Simulation summary

| formula | space group | case | theory | remark | result |
|---|---|---|---|---|---|
| reaction Al(EtCp)(CH3)* → Al(CH3)* + (EtCp)* on Al/Ir-terminated IrAl(110) | - | - | harmonic transition-state theory on r2SCAN+rVV10//rev-vdW-DF2 | the same calculation in rev-vdW-DF2 missed its lab check on barriers | lg(k$_{fwd}$/s⁻¹) at 200 °C 8.8; lg(k$_{fwd}$/s⁻¹) at 300 °C 9.6; lg(k$_{fwd}$/s⁻¹) at 400 °C 10.1; base-10 logarithm of the per-site reverse rate constant in s⁻¹ at 300 °C and unit coverages 9.3 |
| 4H-SiC | P63mc | Cu on Si's site, 4H polytype, hexagonal (h) Si site, neutral, 3 unpaired electrons, averaged over directions | PBEsol (partly with r2SCAN force constants) + T-matrix and Boltzmann transport | the same calculation in r2SCAN missed its lab check; leaves out scattering by the defect's spin or reorientation; from a small supercell, whose images affect the defect strongly | lattice thermal conductivity at room temperature for a defect concentration of 1 × 10¹⁷ cm⁻³ 423 W/mK; lattice thermal conductivity (LTC) with 1 × 10^18 defects/cm^3 at room temperature 403 W/mK; lattice thermal conductivity at room temperature for a defect concentration of 1 × 10¹⁹ cm⁻³ 326 W/mK; κ$_{latt}$(300 K) at a defect concentration of 1×10²⁰ cm⁻³ 186 W/mK |
| free-standing (100)-oriented anatase TiO$_2$ film (I41/amd, 8 cation layers thick) | - | 2×1 cell, with 10 H2O taken up on each face per 72 Å² cell | LDA on r2SCAN+rVV10 geometries | not checked against measurements; some molecules are loosely bound and turn easily; sensitive to the arrangement of H | magnitude of the vacuum-level step across the film 0.00 eV |
| a-InGaZnO$_4$ obtained at a quenching rate of 3 K ps⁻¹ | - | Zn atom (bonded to 4 O at 1.93 to 2.13 Å), defect-free, quenched sample 1 | LAK on r2SCAN geometries | such values missed their lab check; a learned potential made the glass | ⁶⁷Zn quadrupolar coupling constant C_Q 28.1 MHz |